formula & symmetry & method & calculated band gap [eV] \\
\hline
SrMnSO6 & P312 & evGW0@r2SCAN & 3.96 \\